First-principles data

Calculations on the As_N-Fe_Ga complex in alpha-GaN (charge -1, spin 2, about C1 symmetry, nucleus: Ga with 4 N at 1.90 to 1.96 Å, 3.27 Å from the atom with the most spin) with HSE06 (remark: the isotropic part lacks core polarization) yield a ⁶⁹Ga isotropic hyperfine coupling of 8.85 MHz and an anisotropic part (A∥ − a_iso)/2 of the ⁶⁹Ga hyperfine interaction of 0.68 MHz.